Relaxed structures from a DFT study of these cases:
- a 2-atom Zn cluster on monolayer h-BN
- a single Zn adatom on monolayer h-BN
- a 3-atom Zn cluster on monolayer h-BN
- a 4-atom Zn cluster on monolayer h-BN
- a 5-atom Zn cluster on monolayer h-BN
- a 6-atom Zn cluster on monolayer h-BN

They can include metastable forms and reference structures, such as a clean host or a free molecule. Learned potentials proposed many of the starting structures, and made any amorphous part.

A slab (B25N25Zn4), relaxed in r2SCAN+rVV10:
54
Lattice="12.4975 0 0 6.2488 10.8232 0 0 0 18.5" pbc="T T F"
B 0.001 0 2.01
B 4.997 0.001 1.986
B 7.497 0.003 1.972
B 10 0.001 1.983
N 1.25 0.721 2.019
N 3.749 0.722 2.002
N 6.248 0.722 1.975
N 8.749 0.722 1.974
N 11.248 0.721 2.004
B 1.25 2.164 2.024
B 3.749 2.165 2.013
B 6.248 2.166 1.998
B 8.748 2.167 2
B 11.248 2.165 2.017
N 2.499 2.887 2.021
N 4.999 2.886 2.008
N 7.499 2.886 2.006
N 9.998 2.886 2.015
N 12.498 2.887 2.025
B 2.5 4.329 2.013
B 5 4.329 2.007
B 7.498 4.329 2.014
B 9.997 4.329 2.022
B 12.497 4.33 2.021
N 3.751 5.051 2
N 6.249 5.051 2.006
N 8.748 5.051 2.019
N 11.247 5.051 2.021
N 13.747 5.051 2.01
B 3.751 6.492 1.98
B 6.25 6.494 1.996
B 8.748 6.493 2.017
B 11.246 6.493 2.01
B 13.746 6.492 1.991
N 5 7.215 1.968
N 7.499 7.215 2.007
N 9.998 7.215 2.012
N 12.497 7.215 1.99
N 14.997 7.215 1.972
B 5.001 8.658 1.98
B 7.499 8.658 2.007
B 9.998 8.658 2.001
B 12.496 8.658 1.979
B 14.997 8.658 1.968
N 6.248 9.38 1.996
N 8.749 9.379 2.009
N 11.248 9.38 1.977
N 13.747 9.381 1.973
N 16.246 9.38 1.972
B 8.748 10.822 2.013
Zn 14.028 7.973 5.164
Zn 15.07 10.37 5.163
Zn 16.914 8.16 5.273
Zn 12.215 10.207 5.255

A slab (B25N25Zn4), relaxed in r2SCAN+rVV10:
54
Lattice="12.4975 0 0 6.2488 10.8232 0 0 0 18.5" pbc="T T F"
B 0 0.001 2.014
B 2.499 0 2.017
B 4.999 0 2.01
B 7.499 0 2.001
B 9.998 0.002 1.999
N 1.25 0.722 2.019
N 3.749 0.722 2.01
N 6.249 0.721 2
N 8.748 0.722 2
N 11.248 0.722 2.012
B 1.249 2.164 2.018
B 3.748 2.164 1.999
B 6.25 2.163 1.988
B 8.749 2.164 2.001
B 11.248 2.165 2.017
N 2.499 2.886 2.007
N 4.999 2.885 1.975
N 7.499 2.886 1.984
N 9.998 2.886 2.009
N 12.498 2.886 2.02
B 2.498 4.328 1.998
B 4.997 4.328 1.979
B 7.501 4.327 1.989
B 9.999 4.329 2.005
B 12.497 4.329 2.016
N 3.749 5.051 1.974
N 6.249 5.051 1.99
N 8.749 5.051 1.986
N 11.248 5.051 2.013
N 13.747 5.051 2.008
B 3.748 6.493 1.974
B 6.25 6.495 1.984
B 8.749 6.494 1.996
B 11.248 6.494 2.013
B 13.746 6.493 2.001
N 4.999 7.216 1.974
N 7.499 7.215 1.988
N 9.998 7.215 2.008
N 12.498 7.215 2.011
N 14.997 7.216 1.983
B 5 8.661 1.985
B 7.499 8.659 2.005
B 9.998 8.659 2.015
B 12.497 8.659 2.01
B 14.996 8.66 1.986
N 6.249 9.38 2.003
N 8.748 9.38 2.015
N 11.248 9.38 2.015
N 13.747 9.38 1.996
N 16.247 9.381 1.979
Zn 5.59 3.638 5.221
Zn 7.577 5.411 5.228
Zn 5.053 6.237 5.157
Zn 15.679 8.201 5.216

A slab (B25N25Zn4), relaxed in r2SCAN+rVV10:
54
Lattice="12.4975 0 0 6.2488 10.8232 0 0 0 18.5" pbc="T T F"
N 1.25 0.722 1.945
B -0.001 -0.001 1.96
B 2.501 -0.001 1.951
B 5.002 -0.001 1.989
B 7.498 -0.001 2.012
B 9.996 0 1.991
N 3.75 0.721 1.967
N 6.249 0.721 2.007
N 8.748 0.722 2.004
N 11.248 0.722 1.97
B 3.75 2.167 1.982
B 6.249 2.164 2.016
B 8.747 2.165 2.016
B 11.248 2.166 1.988
B 13.747 2.168 1.964
N 2.499 2.887 1.971
N 4.999 2.886 2.004
N 7.498 2.886 2.028
N 9.998 2.885 2.013
N 12.497 2.887 1.982
B 2.5 4.331 2
B 4.999 4.33 2.019
B 7.498 4.329 2.031
B 9.998 4.329 2.022
B 12.498 4.331 2.004
N 3.749 5.051 2.015
N 6.249 5.051 2.029
N 8.748 5.051 2.029
N 11.247 5.051 2.017
N 13.748 5.051 2.008
B 3.749 6.494 2.02
B 6.249 6.494 2.021
B 8.748 6.494 2.017
B 11.248 6.494 2.015
B 13.747 6.494 2.018
N 4.999 7.216 2.016
N 7.499 7.216 2.01
N 9.998 7.215 2.004
N 12.497 7.215 2.015
N 14.997 7.215 2.018
B 4.998 8.657 1.998
B 7.499 8.657 1.984
B 10 8.657 1.982
B 12.498 8.658 2.007
B 14.996 8.658 2.013
N 6.249 9.38 1.978
N 8.748 9.38 1.958
N 11.248 9.38 1.984
N 13.747 9.38 2.012
N 16.247 9.38 1.994
Zn 9.791 9.69 5.247
Zn 17.156 10.707 5.219
Zn 7.377 10.821 5.189
Zn 3.308 1.528 5.251

A slab (B25N25Zn4), relaxed in r2SCAN+rVV10:
54
Lattice="12.4975 0 0 6.2488 10.8232 0 0 0 18.5" pbc="T T F"
B 4.999 4.329 1.948
B 7.499 4.329 1.948
N 6.249 5.051 1.917
B 6.249 6.494 1.949
B 0 0 2.021
B 2.499 0 2.02
B 4.999 0 2.016
B 7.499 0 2.016
B 9.998 0 2.021
N 1.25 0.722 2.023
N 3.749 0.722 2.014
N 6.249 0.721 2.007
N 8.748 0.722 2.015
N 11.248 0.721 2.023
B 1.249 2.165 2.02
B 3.749 2.164 1.998
B 6.248 2.164 1.978
B 8.749 2.165 1.998
B 11.248 2.164 2.02
N 2.5 2.886 2.006
N 4.999 2.886 1.966
N 7.498 2.886 1.967
N 9.998 2.886 2.006
N 12.497 2.886 2.022
B 2.499 4.328 1.998
B 9.998 4.329 1.998
B 12.498 4.329 2.02
N 3.749 5.051 1.968
N 8.748 5.051 1.966
N 11.248 5.051 2.014
N 13.748 5.051 2.015
B 3.749 6.494 1.98
B 8.749 6.494 1.979
B 11.248 6.494 2.016
B 13.747 6.494 2.017
N 4.999 7.215 1.968
N 7.498 7.215 1.967
N 9.998 7.215 2.007
N 12.498 7.215 2.023
N 14.997 7.215 2.007
B 4.999 8.659 1.999
B 7.498 8.659 1.998
B 9.998 8.659 2.016
B 12.497 8.658 2.024
B 14.998 8.659 2.017
N 6.249 9.38 2.007
N 8.748 9.38 2.015
N 11.248 9.38 2.023
N 13.747 9.38 2.024
N 16.247 9.38 2.016
Zn 6.412 3.559 5.313
Zn 4.9 5.65 5.317
Zn 7.466 5.914 5.313
Zn 6.262 5.04 7.443

A slab (B25N25Zn4), relaxed in r2SCAN+rVV10:
54
Lattice="12.4975 0 0 6.2488 10.8232 0 0 0 18.5" pbc="T T F"
B 8.748 2.165 1.948
B 11.248 2.164 1.949
N 9.998 2.886 1.916
B 9.999 4.329 1.948
B 0.001 0 1.998
B 2.5 0 2.021
B 4.999 0 2.021
B 7.498 -0.001 1.998
B 9.999 -0.001 1.98
N 1.25 0.722 2.008
N 3.75 0.722 2.023
N 6.249 0.721 2.007
N 8.748 0.721 1.97
N 11.248 0.722 1.967
B 1.251 2.164 1.999
B 3.75 2.165 2.02
B 6.249 2.164 1.998
N 2.5 2.886 2.015
N 5 2.886 2.014
N 7.499 2.886 1.966
N 12.498 2.886 1.97
B 2.5 4.33 2.016
B 4.999 4.329 2.015
B 7.497 4.329 1.979
B 12.498 4.33 1.979
N 3.749 5.052 2.023
N 6.249 5.051 2.006
N 8.748 5.05 1.968
N 11.248 5.05 1.966
N 13.747 5.051 2.007
B 3.749 6.495 2.023
B 6.248 6.494 2.015
B 8.748 6.494 1.998
B 11.247 6.494 1.998
B 13.747 6.494 2.015
N 4.999 7.216 2.023
N 7.498 7.215 2.014
N 9.998 7.215 2.007
N 12.497 7.215 2.014
N 14.996 7.216 2.023
B 4.999 8.659 2.016
B 7.499 8.658 2.02
B 9.998 8.658 2.02
B 12.497 8.658 2.02
B 14.997 8.659 2.016
N 6.249 9.38 2.014
N 8.748 9.38 2.023
N 11.248 9.38 2.023
N 13.747 9.38 2.015
N 16.247 9.38 2.007
Zn 9.46 1.5 5.312
Zn 11.467 3.139 5.311
Zn 9.045 4.057 5.31
Zn 9.991 2.9 7.442

A slab (B25N25Zn4), relaxed in PBEsol:
54
Lattice="12.5185 0 0 6.2592 10.8413 0 0 0 18.5311" pbc="T T F"
B 0 0.001 2.017
B 2.504 0 2.021
B 5.007 0 2.014
B 7.511 0 2.004
B 10.015 0.002 2.003
N 1.252 0.723 2.022
N 3.755 0.723 2.014
N 6.259 0.723 2.003
N 8.763 0.723 2.003
N 11.267 0.723 2.015
B 1.251 2.168 2.022
B 3.755 2.167 2.002
B 6.26 2.167 1.991
B 8.764 2.168 2.005
B 11.267 2.169 2.02
N 2.504 2.891 2.01
N 5.007 2.89 1.978
N 7.511 2.89 1.988
N 10.015 2.891 2.013
N 12.518 2.891 2.024
B 2.502 4.335 2.001
B 5.006 4.335 1.982
B 7.513 4.334 1.992
B 10.016 4.336 2.008
B 12.518 4.336 2.02
N 3.755 5.059 1.977
N 6.259 5.059 1.993
N 8.763 5.059 1.989
N 11.267 5.059 2.016
N 13.77 5.059 2.011
B 3.754 6.504 1.978
B 6.261 6.506 1.988
B 8.764 6.505 1.999
B 11.267 6.505 2.017
B 13.769 6.504 2.004
N 5.007 7.228 1.978
N 7.511 7.228 1.991
N 10.015 7.227 2.012
N 12.519 7.227 2.015
N 15.022 7.228 1.986
B 5.008 8.676 1.989
B 7.512 8.674 2.008
B 10.015 8.673 2.019
B 12.518 8.673 2.013
B 15.021 8.675 1.99
N 6.259 9.396 2.007
N 8.763 9.396 2.018
N 11.267 9.396 2.019
N 13.77 9.396 2
N 16.274 9.396 1.983
Zn 5.6 3.644 5.23
Zn 7.589 5.42 5.237
Zn 5.061 6.247 5.166
Zn 15.705 8.215 5.225

A slab (B25N25Zn4), relaxed in rev-vdW-DF2:
54
Lattice="12.5465 0 0 6.2732 10.8656 0 0 0 18.5725" pbc="T T F"
B 0 0 2.023
B 2.509 0 2.026
B 5.019 0 2.018
B 7.529 0 2.012
B 10.037 0.001 2.01
N 1.254 0.724 2.03
N 3.764 0.724 2.02
N 6.274 0.724 2.009
N 8.783 0.725 2.015
N 11.292 0.725 2.025
B 1.254 2.173 2.032
B 3.764 2.173 2.012
B 6.274 2.172 2.002
B 8.783 2.173 2.016
B 11.292 2.173 2.03
N 2.509 2.898 2.022
N 5.019 2.897 1.994
N 7.528 2.898 2.001
N 10.037 2.898 2.022
N 12.546 2.898 2.033
B 2.509 4.346 2.012
B 5.018 4.346 1.99
B 7.529 4.345 1.993
B 10.038 4.346 2.012
B 12.546 4.346 2.027
N 3.764 5.071 1.991
N 6.273 5.071 1.99
N 8.783 5.071 1.991
N 11.292 5.07 2.02
N 13.801 5.07 2.018
B 3.764 6.519 1.98
B 6.274 6.52 1.985
B 8.783 6.52 1.996
B 11.291 6.519 2.015
B 13.8 6.519 2.005
N 5.019 7.244 1.974
N 7.528 7.244 1.993
N 10.037 7.244 2.005
N 12.546 7.243 2.012
N 15.056 7.243 1.984
B 5.019 8.693 1.988
B 7.528 8.693 2.008
B 10.037 8.692 2.016
B 12.546 8.692 2.011
B 15.055 8.693 1.99
N 6.273 9.417 2.007
N 8.782 9.417 2.019
N 11.292 9.417 2.018
N 13.801 9.417 2.002
N 16.311 9.417 1.986
Zn 5.711 3.509 5.419
Zn 7.883 5.505 5.416
Zn 5.128 6.338 5.363
Zn 15.559 8.468 5.362

A slab (B25N25Zn4), relaxed in PBEsol:
54
Lattice="12.5185 0 0 6.2592 10.8413 0 0 0 18.5311" pbc="T T F"
N 6.259 5.059 1.92
B 0 0 2.024
B 2.503 0 2.023
B 5.007 0 2.019
B 7.511 0 2.02
B 10.015 0 2.024
N 1.252 0.723 2.026
N 3.755 0.723 2.018
N 6.259 0.723 2.01
N 8.763 0.723 2.018
N 11.267 0.723 2.026
B 1.251 2.168 2.023
B 3.755 2.168 2.001
B 6.259 2.167 1.982
B 8.764 2.168 2.001
B 11.266 2.168 2.024
N 2.504 2.891 2.01
N 5.008 2.891 1.969
N 7.511 2.891 1.97
N 10.015 2.891 2.01
N 12.518 2.891 2.026
B 2.503 4.336 2.001
B 5.008 4.337 1.951
B 7.511 4.337 1.951
B 10.015 4.336 2.001
B 12.519 4.336 2.023
N 3.756 5.059 1.971
N 8.763 5.059 1.969
N 11.267 5.059 2.018
N 13.771 5.059 2.018
B 3.755 6.505 1.983
B 6.259 6.505 1.952
B 8.764 6.505 1.982
B 11.267 6.505 2.019
B 13.77 6.504 2.02
N 5.008 7.228 1.971
N 7.511 7.227 1.971
N 10.015 7.228 2.01
N 12.519 7.227 2.027
N 15.022 7.228 2.011
B 5.008 8.674 2.002
B 7.511 8.674 2.002
B 10.015 8.673 2.02
B 12.518 8.673 2.028
B 15.023 8.674 2.02
N 6.259 9.396 2.011
N 8.762 9.396 2.018
N 11.267 9.396 2.027
N 13.771 9.395 2.027
N 16.274 9.396 2.019
Zn 6.423 3.565 5.322
Zn 4.908 5.66 5.326
Zn 7.479 5.924 5.322
Zn 6.272 5.048 7.455

A slab (B25N25Zn4), relaxed in rev-vdW-DF2:
54
Lattice="12.5465 0 0 6.2732 10.8656 0 0 0 18.5725" pbc="T T F"
N 6.273 5.071 1.947
B 0 0 2.026
B 2.509 0 2.025
B 5.019 0 2.021
B 7.528 0 2.02
B 10.038 0 2.025
N 1.255 0.724 2.028
N 3.764 0.724 2.02
N 6.273 0.725 2.012
N 8.783 0.724 2.02
N 11.292 0.724 2.028
B 1.255 2.173 2.026
B 3.764 2.173 2.006
B 6.273 2.173 1.988
B 8.783 2.173 2.004
B 11.292 2.173 2.026
N 2.509 2.898 2.014
N 5.019 2.897 1.98
N 7.528 2.898 1.979
N 10.037 2.897 2.013
N 12.547 2.897 2.028
B 2.509 4.346 2.005
B 5.019 4.346 1.965
B 7.528 4.346 1.965
B 10.037 4.346 2.005
B 12.546 4.346 2.025
N 3.764 5.071 1.98
N 8.783 5.071 1.979
N 11.292 5.071 2.02
N 13.801 5.071 2.02
B 3.764 6.519 1.989
B 6.273 6.519 1.965
B 8.783 6.519 1.988
B 11.292 6.519 2.021
B 13.801 6.519 2.021
N 5.019 7.244 1.98
N 7.528 7.244 1.979
N 10.037 7.244 2.012
N 12.546 7.244 2.028
N 15.056 7.244 2.012
B 5.019 8.693 2.005
B 7.528 8.693 2.005
B 10.037 8.692 2.021
B 12.547 8.693 2.028
B 15.056 8.692 2.021
N 6.273 9.416 2.014
N 8.783 9.417 2.02
N 11.292 9.417 2.028
N 13.801 9.417 2.028
N 16.311 9.417 2.02
Zn 6.425 3.494 5.43
Zn 4.844 5.724 5.43
Zn 7.566 5.979 5.43
Zn 6.279 5.066 7.669

A slab (B25N25Zn5), relaxed in r2SCAN+rVV10:
55
Lattice="12.4975 0 0 6.2488 10.8232 0 0 0 18.5" pbc="T T F"
B 0 0 2.015
B 2.498 0.002 1.997
B 4.999 0.002 2
B 7.498 0.001 2.014
B 9.999 0 2.021
N 1.249 0.722 2.013
N 3.748 0.721 2.006
N 6.248 0.722 2.01
N 8.748 0.72 2.017
N 11.249 0.723 2.02
B 1.251 2.165 2.025
B 3.749 2.164 2.021
B 6.247 2.164 2.01
B 8.746 2.163 2.005
B 11.248 2.165 2.014
N 2.501 2.887 2.026
N 4.998 2.887 2.015
N 7.498 2.886 1.995
N 9.997 2.884 1.994
N 12.498 2.886 2.021
B 2.499 4.329 2.022
B 4.998 4.329 2.004
B 7.497 4.327 1.986
B 10 4.325 1.991
B 12.498 4.328 2.009
N 3.749 5.05 2.013
N 6.249 5.051 1.975
N 8.749 5.051 1.986
N 11.247 5.052 1.984
N 13.746 5.05 2.014
B 3.749 6.493 2.011
B 6.247 6.494 1.982
B 8.748 6.494 1.971
B 11.251 6.494 1.976
B 13.748 6.493 2.001
N 4.999 7.215 2.001
N 7.499 7.215 1.965
N 9.998 7.217 1.969
N 12.499 7.217 1.973
N 14.997 7.214 2.011
B 4.998 8.658 2.01
B 7.496 8.66 1.978
B 9.999 8.662 1.966
B 12.501 8.661 1.986
B 14.998 8.657 2.014
N 6.249 9.38 2.001
N 8.748 9.38 1.966
N 11.249 9.38 1.974
N 13.75 9.38 2.006
N 16.247 9.38 2.02
Zn 10.013 4.441 5.226
Zn 7.307 4.597 5.236
Zn 8.718 6.862 5.162
Zn 11.389 7.485 5.23
Zn 9.483 9.419 5.241

A slab (B25N25Zn5), relaxed in r2SCAN+rVV10:
55
Lattice="12.4975 0 0 6.2488 10.8232 0 0 0 18.5" pbc="T T F"
B -0.001 0 2.001
B 2.499 0.001 1.973
B 4.999 0 1.961
B 7.501 0 1.982
B 9.998 0 2.01
N 1.25 0.721 1.98
N 3.749 0.722 1.96
N 6.249 0.722 1.972
N 8.748 0.722 1.995
N 11.248 0.721 2.011
B 1.25 2.165 2.001
B 3.748 2.167 1.979
B 6.249 2.166 1.982
B 8.749 2.166 2.006
B 11.248 2.164 2.018
N 2.499 2.886 2
N 4.998 2.887 1.978
N 7.499 2.886 1.995
N 9.999 2.886 2.017
N 12.498 2.886 2.017
B 2.499 4.33 2.017
B 4.999 4.331 2.006
B 7.498 4.33 2.01
B 9.998 4.329 2.017
B 12.497 4.329 2.021
N 3.749 5.051 2.02
N 6.249 5.051 2.014
N 8.748 5.051 2.011
N 11.248 5.051 2.017
N 13.747 5.051 2.022
B 3.749 6.494 2.025
B 6.247 6.494 2.019
B 8.748 6.493 2.001
B 11.248 6.493 2.001
B 13.748 6.493 2.017
N 4.999 7.216 2.024
N 7.498 7.215 2.004
N 9.998 7.215 1.981
N 12.498 7.215 2.001
N 14.997 7.216 2.02
B 4.998 8.658 2.019
B 7.497 8.657 2
B 9.999 8.658 1.974
B 12.498 8.656 1.979
B 14.998 8.658 2.006
N 6.249 9.38 2.004
N 8.749 9.38 1.982
N 11.249 9.38 1.961
N 13.747 9.379 1.977
N 16.247 9.38 2.014
Zn 5.631 1.951 5.202
Zn 9.224 8.064 5.2
Zn 10.545 10.424 5.162
Zn 13.248 10.385 5.202
Zn 7.841 10.451 5.199

A slab (B25N25Zn5), relaxed in r2SCAN+rVV10:
55
Lattice="12.4975 0 0 6.2488 10.8232 0 0 0 18.5" pbc="T T F"
B 0 0.001 2.01
B 2.499 0.001 2.016
B 4.998 0 2.019
B 7.499 0 2.017
B 9.998 0.001 2.013
N 1.249 0.722 2.021
N 3.749 0.722 2.02
N 6.249 0.721 2.015
N 8.749 0.722 2.013
N 11.248 0.721 2.019
B 1.249 2.165 2.028
B 3.749 2.164 2.015
B 6.248 2.163 1.998
B 8.749 2.164 2.003
B 11.248 2.164 2.026
N 2.5 2.886 2.02
N 4.999 2.886 1.997
N 7.498 2.885 1.978
N 9.998 2.887 2.011
N 12.497 2.886 2.031
B 2.498 4.329 2.007
B 4.998 4.327 1.976
B 7.498 4.328 1.969
B 10 4.329 2.003
B 12.498 4.329 2.025
N 3.749 5.05 1.977
N 6.249 5.051 1.955
N 8.748 5.051 1.979
N 11.248 5.051 2.011
N 13.747 5.051 2.018
B 6.249 6.494 1.957
B 8.749 6.495 1.97
B 11.249 6.494 2.003
B 13.747 6.494 2.011
B 16.245 6.493 1.979
N 4.999 7.215 1.969
N 7.499 7.216 1.957
N 9.999 7.216 1.979
N 12.498 7.215 2.013
N 14.997 7.216 1.992
B 4.999 8.66 1.98
B 7.5 8.66 1.979
B 9.999 8.66 1.999
B 12.497 8.658 2.017
B 14.996 8.66 2.003
N 6.249 9.38 1.979
N 8.749 9.38 1.999
N 11.248 9.38 2.015
N 13.747 9.38 2.016
N 16.247 9.38 1.993
Zn 8.069 3.805 5.205
Zn 4.036 6.167 5.203
Zn 6.751 6.172 5.168
Zn 9.466 6.207 5.212
Zn 5.451 8.552 5.196

A slab (B25N25Zn5), relaxed in r2SCAN+rVV10:
55
Lattice="12.4975 0 0 6.2488 10.8232 0 0 0 18.5" pbc="T T F"
N 12.498 7.215 1.923
B 0 0.002 2.015
B 2.499 0 2.021
B 4.998 0 2.004
B 7.497 0 1.993
B 9.999 0 1.992
N 1.249 0.722 2.024
N 3.749 0.721 2.023
N 6.248 0.72 2.01
N 8.748 0.722 2
N 11.247 0.722 2.006
B 1.249 2.166 2.021
B 3.749 2.164 2.029
B 6.248 2.164 2.025
B 8.747 2.166 2.015
B 11.248 2.166 2.011
N 2.499 2.886 2.024
N 4.999 2.886 2.031
N 7.497 2.886 2.025
N 9.998 2.886 2.011
N 12.497 2.887 2.01
B 2.5 4.329 2.009
B 5 4.329 2.027
B 7.499 4.329 2.024
B 9.997 4.329 2
B 12.498 4.33 1.987
N 3.75 5.05 2.015
N 6.249 5.051 2.027
N 8.748 5.051 2.009
N 11.248 5.051 1.971
N 13.748 5.051 1.98
B 3.751 6.492 2
B 6.25 6.494 2.02
B 8.749 6.494 1.999
B 11.248 6.494 1.953
B 13.748 6.494 1.957
N 4.999 7.216 2.009
N 7.499 7.216 2.014
N 9.998 7.215 1.967
N 14.999 7.215 1.969
B 5.002 8.658 1.998
B 7.499 8.659 2.014
B 9.998 8.658 1.982
B 12.497 8.657 1.953
B 14.996 8.657 1.966
N 6.249 9.382 2.013
N 8.749 9.38 2.009
N 11.248 9.38 1.972
N 13.747 9.38 1.965
N 16.247 9.379 1.976
Zn 15.708 9.805 5.098
Zn 12.359 5.948 5.246
Zn 11.117 8.182 5.313
Zn 13.675 8.164 5.421
Zn 12.304 7.314 7.423

A slab (B25N25Zn5), relaxed in r2SCAN+rVV10:
55
Lattice="12.4975 0 0 6.2488 10.8232 0 0 0 18.5" pbc="T T F"
B 12.498 8.659 1.943
N 13.747 9.38 1.917
B 0 0 2.022
B 2.498 0 2.019
B 4.999 0 1.989
B 7.498 -0.001 1.96
B 9.998 0.001 1.991
N 1.249 0.722 2.029
N 3.749 0.72 2.015
N 6.249 0.721 1.983
N 8.747 0.722 1.981
N 11.247 0.722 2.015
B 1.25 2.165 2.03
B 3.749 2.163 2.026
B 6.247 2.165 2.011
B 8.747 2.166 2.007
B 11.247 2.164 2.02
N 2.5 2.886 2.031
N 4.998 2.887 2.026
N 7.497 2.886 2.016
N 9.997 2.887 2.016
N 12.497 2.886 2.026
B 2.5 4.329 2.021
B 4.999 4.33 2.028
B 7.497 4.329 2.02
B 9.997 4.329 2.009
B 12.499 4.328 2.011
N 3.749 5.051 2.021
N 6.249 5.052 2.026
N 8.748 5.051 2.007
N 11.248 5.05 1.996
N 13.747 5.051 2.005
B 3.75 6.494 2.002
B 6.248 6.494 2.02
B 8.747 6.493 1.996
B 11.25 6.493 1.969
B 13.749 6.494 1.975
N 4.999 7.216 2.012
N 7.499 7.215 2.011
N 9.999 7.215 1.967
N 12.498 7.215 1.952
N 14.998 7.216 1.967
B 4.999 8.659 2.004
B 7.498 8.659 2.014
B 9.998 8.659 1.979
B 14.998 8.66 1.952
N 6.249 9.38 2.018
N 8.749 9.379 2.007
N 11.248 9.38 1.964
N 16.247 9.381 1.975
Zn 10.222 6.745 5.112
Zn 14.922 8.074 5.33
Zn 13.815 10.378 5.253
Zn 12.368 8.245 5.423
Zn 13.775 9.014 7.432

A slab (B25N25Zn5), relaxed in r2SCAN+rVV10:
55
Lattice="12.4975 0 0 6.2488 10.8232 0 0 0 18.5" pbc="T T F"
B 13.746 6.493 1.947
N 12.497 7.215 1.92
B 0 0 2.024
B 2.5 0.001 2.022
B 4.999 0 2.011
B 7.498 0 2.011
B 9.998 0 2.021
N 1.249 0.721 2.028
N 3.75 0.722 2.024
N 6.249 0.722 2.02
N 8.748 0.72 2.025
N 11.247 0.722 2.027
B 1.25 2.164 2.021
B 3.749 2.165 2.026
B 6.249 2.165 2.029
B 8.749 2.164 2.029
B 11.247 2.165 2.022
N 2.499 2.886 2.017
N 4.999 2.886 2.027
N 7.499 2.886 2.03
N 9.997 2.887 2.021
N 12.497 2.886 2.01
B 2.498 4.328 1.994
B 5 4.329 2.014
B 7.499 4.329 2.021
B 9.998 4.33 2.001
B 12.498 4.328 1.981
N 3.749 5.05 1.993
N 6.249 5.051 2.013
N 8.748 5.051 2.007
N 11.248 5.051 1.969
N 13.747 5.051 1.963
B 3.749 6.492 1.973
B 6.251 6.493 1.997
B 8.75 6.494 1.996
B 11.247 6.495 1.952
N 4.999 7.216 1.975
N 7.499 7.215 2.002
N 9.998 7.217 1.97
N 14.998 7.215 1.96
B 5 8.66 1.995
B 7.499 8.658 2.009
B 9.997 8.659 1.987
B 12.499 8.658 1.959
B 14.996 8.659 1.979
N 6.249 9.38 2.013
N 8.747 9.381 2.009
N 11.248 9.379 1.982
N 13.748 9.38 1.977
N 16.246 9.379 2.004
Zn 4.217 7.088 5.126
Zn 11.731 8.13 5.248
Zn 12.052 5.597 5.314
Zn 14.1 7.126 5.444
Zn 12.476 6.993 7.43

A slab (B25N25Zn5), relaxed in r2SCAN+rVV10:
55
Lattice="12.4975 0 0 6.2488 10.8232 0 0 0 18.5" pbc="T T F"
B 2.498 0.002 1.978
B 5 0.002 1.984
B 7.499 0 2.013
B 9.999 0 2.022
B 12.497 0.001 2.002
N 1.25 0.722 1.999
N 3.749 0.722 1.976
N 6.249 0.721 2.002
N 8.749 0.722 2.024
N 11.248 0.722 2.02
B 1.25 2.166 2.015
B 3.75 2.166 2.004
B 6.248 2.164 2.012
B 8.748 2.164 2.021
B 11.248 2.166 2.022
N 2.5 2.886 2.016
N 4.999 2.886 2.011
N 7.498 2.886 2.013
N 9.997 2.887 2.019
N 12.498 2.886 2.02
B 2.499 4.33 2.021
B 4.997 4.329 2.014
B 7.497 4.327 2
B 10 4.329 2.001
B 12.498 4.329 2.014
N 8.748 5.049 1.981
N 3.749 5.051 2.019
N 6.248 5.05 1.998
N 11.249 5.051 1.998
N 13.747 5.051 2.015
B 3.749 6.494 2.014
B 6.247 6.492 1.995
B 8.749 6.491 1.974
B 11.248 6.492 1.979
B 13.749 6.494 2.005
N 5 7.216 1.998
N 7.499 7.215 1.982
N 9.998 7.215 1.961
N 12.498 7.215 1.977
N 14.998 7.216 2.013
B 7.498 8.659 1.974
B 9.998 8.659 1.961
B 12.5 8.658 1.985
B 14.998 8.659 2.014
B 17.495 8.659 2.001
N 6.249 9.38 1.983
N 8.748 9.38 1.96
N 11.248 9.38 1.973
N 13.747 9.38 2.003
N 16.247 9.38 2.014
Zn 7.839 5.841 5.183
Zn 11.783 8.133 5.196
Zn 6.447 8.181 5.181
Zn 9.117 8.185 5.153
Zn 10.443 10.499 5.197

A slab (B25N25Zn5), relaxed in r2SCAN+rVV10:
55
Lattice="12.4975 0 0 6.2488 10.8232 0 0 0 18.5" pbc="T T F"
B 0 0.002 2.007
B 2.499 0.001 2.014
B 4.999 0 2.018
B 7.499 0 2.017
B 9.998 0.001 2.013
N 1.25 0.722 2.019
N 3.749 0.722 2.018
N 6.249 0.721 2.014
N 8.749 0.722 2.013
N 11.248 0.721 2.018
B 1.25 2.165 2.027
B 3.749 2.164 2.013
B 6.248 2.163 1.996
B 8.749 2.164 2.002
B 11.248 2.164 2.025
N 2.499 2.886 2.018
N 4.999 2.886 1.994
N 7.498 2.886 1.976
N 9.998 2.886 2.011
N 12.497 2.886 2.03
B 2.498 4.328 2.007
B 4.998 4.327 1.974
B 7.498 4.327 1.969
B 10 4.328 2.006
B 12.498 4.329 2.026
N 3.749 5.05 1.976
N 6.248 5.05 1.952
N 8.748 5.051 1.982
N 11.248 5.051 2.012
N 13.747 5.051 2.019
B 6.249 6.494 1.956
B 8.75 6.496 1.97
B 11.249 6.494 2.004
B 13.747 6.493 2.014
B 16.244 6.493 1.985
N 4.999 7.215 1.976
N 7.499 7.216 1.952
N 9.999 7.216 1.979
N 12.498 7.215 2.014
N 14.997 7.216 1.997
B 7.5 8.661 1.975
B 9.999 8.66 1.998
B 12.498 8.658 2.018
B 14.996 8.659 2.008
B 17.496 8.661 1.985
N 6.249 9.381 1.976
N 8.748 9.38 1.996
N 11.248 9.38 2.015
N 13.747 9.38 2.018
N 16.247 9.38 1.997
Zn 4.13 6.138 5.246
Zn 6.82 6.141 5.18
Zn 5.517 8.495 5.247
Zn 8.135 3.794 5.26
Zn 9.512 6.165 5.258
